First-principles data

According to PBE+D3, a two-dimensional (2D) nanosheet of InGaTe$_2$ (remark: doubtful) has a conduction band minimum below the vacuum level of 4.0 eV.

At the LDA level, a two-dimensional (2D) nanosheet of GeBiSbSe$_4$ (remark: doubtful) shows a conduction band minimum below the vacuum level of 5.6 eV.

According to HSE06, a two-dimensional (2D) nanosheet of InSbSeTe$_2$ (on the lattice of BiSbSeTe2) has a conduction band minimum below the vacuum level of 4.7 eV.

According to MS2, a two-dimensional (2D) nanosheet of SnGeO$_2$ has a conduction band minimum below the vacuum level of 4.1 eV.

At the AM05 level, a two-dimensional (2D) nanosheet of ScBiSe$_2$Te (remark: doubtful) shows a conduction band minimum below the vacuum level of 4.1 eV.

At the r²SCAN+SOC level, a two-dimensional (2D) nanosheet of silicon(IV) fluoride shows a conduction band minimum below the vacuum level of 2.9 eV.

According to PBE, a two-dimensional (2D) nanosheet of tin monotelluride has a conduction band minimum below the vacuum level of 3.8 eV.

At the revTPSS level, a two-dimensional (2D) nanosheet of ScSbSeTe$_2$ (+2.4% biaxial strain in its plane) (remark: doubtful) shows a conduction band minimum below the vacuum level of 5.2 eV.

According to rSCAN, a two-dimensional (2D) nanosheet of HfSSe (remark: doubtful) has a conduction band minimum below the vacuum level of 5.0 eV.

At the rSCAN level, a two-dimensional (2D) nanosheet of SnPtS$_2$Se$_2$ shows a conduction band minimum below the vacuum level of 4.9 eV.

According to RPBE, a sheet of Hf3S5Se (-0.75% biaxial strain in its plane) has a conduction band minimum below the vacuum level of 5.0 eV.

According to PBEsol, a two-dimensional (2D) nanosheet of Ga$_3$As$_2$N (on the lattice of Ga3P2N) has a conduction band minimum below the vacuum level of 3.8 eV.